{"formula": "gas-phase oxidative addition Ir(C2H4)Cp + H2 → IrH2(C2H4)Cp", "xc": "ωB97X-D3(BJ)", "product-state d_H–H of the scissile bond after cleavage [angstrom]": 1.84, "MBO of the cleaved H–H bond in the product": 0.05, "interatomic distance R(Ir-H) of the newly created bond in the product [angstrom]": 1.57, "MBO of the newly formed Ir–H bond in the product": 0.87, "Hirshfeld charge on Ir in the product [e]": 0.11}
{"formula": "Cu", "sg": "Fm-3m", "case": "Al_Cu–P_Cu defect pair, 108-site cell, d_pair = 2.71 Å, site-to-site distance 2.53 Å, 4 host neighbors in common", "xc": "r2SCAN meta-GGA", "remark": "this method missed its lab check on indium's pairs in Cu and Ag", "Eb (positive if bound) [eV]": -0.132}
{"formula": "H_O in orthorhombic Hf0.5Zr0.5O2 between TiN(111) electrodes with 5.6 extra O per nm²", "case": "interface #2, 1.2 Å from the electrode's outermost atomic layer, first shell of 3 Ti and 1 Zr, 6.3×10¹³/cm²", "xc": "HSE06 hybrid DFT", "remark": "one site in one model; run without spin", "defect-induced gain in Bader electrons of the electrode": 0.37, "net Bader charge of the H atom [e]": -0.78}
{"formula": "gaseous MnH(CO)2⁺", "case": "sextet, cation of: dicarbonylhydridomanganese", "xc": "ωB97X-D3(BJ)", "Hirshfeld charge on Mn [e]": 0.59, "Hirshfeld charge on H [e]": -0.12, "net charge on each carbonyl ligand from Hirshfeld population analysis [e]": 0.27, "Hirshfeld spin density on Mn": 4.80, "Hirshfeld spin density on H": 0.04, "Hirshfeld spin population per carbonyl ligand": 0.08}
{"formula": "diamond cubic Si", "sg": "Fd-3m", "case": "interstitial Mn, charge +2, spin 5/2, about Td symmetry, nucleus: Mn with 10 Si at 2.48 to 2.77 Å, part of the defect and with the most spin", "xc": "PBEsol on HSE06 geometries", "remark": "not checked against measurements", "CQ(⁵⁵Mn) [MHz]": 0.00}
{"formula": "gaseous PH2(OiPr)", "case": "name: isopropoxyphosphine", "xc": "binary-encounter-Bethe (BEB) theory on Hartree-Fock orbitals with an ωB97M-V threshold", "remark": "not checked against measurements", "peak total electron-impact ionisation cross-section [Å²]": 13.1, "electron ionization (EI) cross-section peak energy [eV]": 76}
{"formula": "Mo2As3", "sg": "C2/m", "case": "r²SCAN geometry, b < c < a setting", "xc": "LAK + Boltzmann transport with a constant mean free path", "remark": "not checked against measurements", "transverse Lorentz-force magnetoresistance Δρ/ρ (mean over three axes, B × MFP = 100 T nm) [%]": 2.6, "transverse Lorentz-force magnetoresistance Δρ/ρ (mean over three axes, B × MFP = 1000 T nm) [%]": 75, "longitudinal orbital magnetoresistance Δρ/ρ at Bℓ = 100 T nm, averaged over three axes [%]": 1.3, "longitudinal orbital magnetoresistance Δρ/ρ at Bℓ = 1000 T nm, averaged over three axes [%]": 27}
{"formula": "amorphous indium gallium zinc oxide with an atomic ratio of In:Ga:Zn = 1:3:6", "case": "O atom (bonded to 1 Ga and 3 Zn at 1.84 to 2.20 Å), quenched, defect-free, sample ID 2", "xc": "r2SCAN meta-GGA", "remark": "such values missed their lab check; a learned potential made the glass", "¹⁷O quadrupolar coupling constant C_Q [MHz]": 3.34, "quadrupole asymmetry parameter η": 0.78}
{"formula": "amorphous In-Ga-O with In:Ga = 1:1", "case": "O atom (bonded to 3 In and 1 Ga; to 4 In and 1 Ga without the defect; 3.08 Å from the defect) at an O vacancy (charge 0; the missing O was bonded to 4 In; nearest metals In at 1.7 Å, In at 2.1 Å, In at 2.5 Å, In at 2.6 Å and Ga at 3.8 Å)", "xc": "HSE06 on r2SCAN geometries", "remark": "such values missed their lab check; a learned potential made the glass; includes a lasting rearrangement of the glass; the sign means little, as η is near 1", "¹⁷O quadrupolar coupling constant C_Q [MHz]": 1.68}
{"formula": "amorphous In-Zn oxide (In:Zn = 1:3)", "case": "In atom (bonded to 6 O; 2.66 Å from the defect) at interstitial H (charge +1; as a hydroxyl; nearest metals Zn at 2.4 Å, Zn at 2.4 Å, Zn at 2.4 Å, In at 2.5 Å and In at 2.7 Å)", "xc": "r2SCAN meta-GGA", "remark": "such values missed their lab check, which had only other elements; a learned potential made the glass; the sign means little, as η is near 1", "nuclear quadrupole interaction constant C_Q(¹¹⁵In) [MHz]": 140, "quadrupole asymmetry parameter η": 0.90}
{"formula": "gas-phase dissociative electron attachment e⁻ + EtSH → CH3CHSH + H⁻", "case": "parent molecule: ethanethiol", "xc": "PBE0-D3(BJ)//ωB97X-D3(BJ)", "remark": "not checked against measurements", "minimum energy thermochemically required for the reaction at 0 K [eV]": 3.20}
{"formula": "appearance of O⁺ from gaseous S(O)H under electron impact (co-products: SH + 2 e⁻)", "xc": "ωB97M-V//ωB97X-D3(BJ)", "remark": "not checked against measurements; unsure, as CCSD(T) disagrees", "minimum energy thermochemically required for the reaction at 0 K [eV]": 18.02}
{"formula": "pair of neutral S and Hf atoms in vacuum", "case": "lowest electronic state found, unrestricted calculation", "xc": "scalar-relativistic CCSD(T)", "remark": "unlike r2SCAN's", "2M_S at R = 0.9 Å": 0.00, "2M_S at R = 1.2 Å": 2}
{"formula": "second transition state in the aqueous cleavage of the Si-O bond of Si(OH)-O at a corner of the cage Si4O6, whose other corners bear H (a cluster model of SiO2) by F⁻", "case": "3 further explicit waters, etchant at 1 mol/L, associative path; at this point: Si-O breaks", "xc": "B3LYP-D4/C-PCM", "Si–O distance to the leaving group [angstrom]": 2.206, "magnitude of the imaginary frequency ν‡ [cm⁻¹]": 168}
{"formula": "Al-doped rutile TiO2 with 2 Al replacing Ti and 1 O vacancy per 8 formula units", "case": "lowest-energy configuration found, (110) film under +1% biaxial strain, space group Cm, ideal rutile axes with a ≤ b", "xc": "DFT-LDA", "remark": "not checked against measurements; the cell is polar, so this may be a frozen ferroelectric's response; undoped rutile TiO2 comes out much too soft; includes local shifts around the defects", "ionic contribution to the polarization based on formal charges [μC cm⁻²]": 10.7}
{"formula": "amorphous Ga-Zn-O with Ga:Zn = 5:1", "case": "Ga atom (neighbours O at 1.83, 1.87 and 1.89 Å; nearest metal Ga at 2.63 Å; 1.85 Å from the defect) with the most spin in its sphere at an O vacancy holding one H (charge 0; as H on metal; the missing O was bonded to 3 Ga; nearest metals Ga at 1.7 Å, Ga at 1.9 Å, Ga at 2.1 Å, Ga at 3.4 Å and Ga at 3.5 Å)", "xc": "HSE06 on r2SCAN geometries", "remark": "a learned potential made the glass; it may ionize in a larger cell; this form is never the stable one in HSE06", "local s spin magnetization inside the PAW sphere [electrons]": 0.083, "l = 1 projected spin population in the atom's PAW augmentation sphere [electrons]": 0.070, "d component of the site-projected spin magnetisation (PAW sphere) [electrons]": 0.012}